Calculations on HfTi2VO8 in Cm with WC (remark: doubtful: it includes the strain energy of another functional's geometry) yield an energy of mixing from Ti3VO8 and Hf3VO8 in the Cm structure of 18.88 meV/atom.